Calculated properties

With r²SCAN+rVV10, we obtain for BiAg2Cs4Sb [Amm2] a field gradient Vzz (Sb) of -10.9 ×10²¹ V/m², a field gradient's asymmetry (Sb) of 0.89, a quadrupole coupling size (Sb) of 143 MHz and a highest NQR line (Sb) of 38.6 MHz.

Calculations on Cu2Nb2GeSi [P4mm] with DFT-r2SCAN yield a field gradient Vzz (Cu) of 0.76 ×10²¹ V/m², a field gradient's asymmetry (Cu) of 0.28, a quadrupole coupling size (Cu) of 4.02 MHz, a highest NQR line (Cu) of 2.04 MHz, a field gradient Vzz (Ge) of 1.57 ×10²¹ V/m² and a field gradient's asymmetry (Ge) of 0.00.